First-principles data

Calculations on an iridium-on-silicon substitution (IrSi) in alpha-quartz O2Si (P3221, no. 154) (Q = -3, S = 1, ~C1) with HSE06 (remark: the ground state is unsure) yield a sum of Ir atomic spin populations of 1.49 electrons, a sum of O atomic spin populations of 0.50 electrons and a sum of Si atomic spin populations of 0.01 electrons.